crystal	symmetry	method	formation energy [eV per atom]	observed
Al2TaO4(PO4)	I-4	r2SCAN+rVV10	-2.95	-
AlOI	Pmmn	rev-vdW-DF2	-1.90	-
Y-Rh-Pd-Pb compound Y2Rh3PdPb2	P-4m2	DFT (r2SCAN)	-0.62	-
layered perovskite Rb2MgF4	-	r2SCAN+rVV10	-3.42	-
BeBrCl	Cmmm	r2SCAN+rVV10	-1.37	-
ZrGeTe4	Cmc21	DFT (r2SCAN)	-0.60	-
indium niobate (InNbO4)	P2/c	DFT (r2SCAN)	-2.51	-
BaAg4Te3	R-3m	r2SCAN+rVV10	-0.56	-
RhTeCl	Pmmn	r2SCAN+D4	-0.64	-
sodium zirconium nitride (NaZr2N3)	Cm	DFT (r2SCAN)	-1.56	-
LiBrF2	C2	DFT (r2SCAN)	-1.79	-
silver(I) dichromate (Ag2Cr2O7)	C2/m	r2SCAN+rVV10	-1.40	Ag2Cr2O7 (P-1): formation enthalpy -1218 kJ/mol (298 K)